{"formula": "MnCu₄Sn", "sg": "Cm", "case": "neutral Sn monovacancy (V_Sn), supercell of 36 atoms", "xc": "r2SCAN", "density of states within about 0.4 eV of the Fermi level [states/eV per atom]": 0.312, "spin polarisation near the Fermi level [%]": -0.18, "net spin moment of the cell [μB]": 0.393, "largest spin moment on one atom [μB]": 4.369}
{"formula": "(010)-oriented Ba₂SrReO₆ surface", "sg": "C2/m", "case": "8.9 Å slab", "xc": "PBEsol", "work function [eV]": 2.78}
{"formula": "(010)-oriented Ga₃NP₂ surface", "sg": "Imm2", "case": "16.4 Å slab", "xc": "PBEsol", "theoretical band gap [eV]": 0.33}
{"formula": "La₂Ir₄GaSi₃", "sg": "P-4m2", "case": "neutral Si monovacancy (V_Si) (5-fold site), supercell of 30 atoms", "xc": "HSE06", "density of states within about 0.4 eV of the Fermi level [states/eV per atom]": 0.361}
{"formula": "(110)-oriented ScFeIrRh surface", "sg": "F-43m", "case": "8.7 Å slab", "xc": "PBEsol", "density of states within about 0.2 eV of the Fermi level [states/eV per atom]": 0.698, "spin polarisation near the Fermi level [%]": -9.10, "largest spin moment on one atom [μB]": 3.111}
{"formula": "In2GaAlTe4", "sg": "I-42m", "case": "neutral Te-on-Ga antisite, 32-atom cell, from the pure elements", "xc": "r2SCAN", "formation energy [eV]": 2.68}
{"formula": "HfTi₇N₈", "sg": "C2/m", "case": "Mo replacing Ti (Mo_Ti) (site 4 of 4), 1/21 substitution", "xc": "HSEsol", "remark": "doubtful: the cells may differ in a second way, such as a distortion that only some of them made, so their differences needn't come from the stated change", "density of states within about 0.4 eV of the Fermi level [states/eV per atom]": 0.288}
{"formula": "Cd₄STe₃", "sg": "Amm2", "case": "Bi replacing Te (Bi_Te) (site 2 of 2), 1/12 substitution", "xc": "HSE06", "remark": "doubtful: it includes the strain energy of another functional's geometry", "substitution energy [eV]": 2.41}
{"formula": "Ta₂W₂S₇Te", "sg": "P3m1", "case": "neutral S monovacancy (V_S) (site 5 of 7), 36-atom cell, μi = μi(pure element)", "xc": "PBEsol", "remark": "doubtful: it includes the strain energy of another functional's geometry", "formation energy [eV]": 2.83}
{"formula": "AsSBr", "sg": "P2₁/m", "case": "2D sheet, 3-layer slab", "experiment": "bulk AsSBr (phase not stated): band gap 2.5 eV (temperature dependence of conductivity)", "xc": "HISS", "theoretical band gap [eV]": 2.26}
{"formula": "Fe7Co2", "sg": "P-3m1", "xc": "EAM (force field)", "volume [Å³ per atom]": 11.6}
{"formula": "SbAs₃Te₃", "sg": "Cm", "xc": "optB88-vdW", "remark": "doubtful: it includes the strain energy of another functional's geometry", "energy of mixing from Sb4Te3 and As4Te3 in the R-3m structure [meV/atom]": 3.169}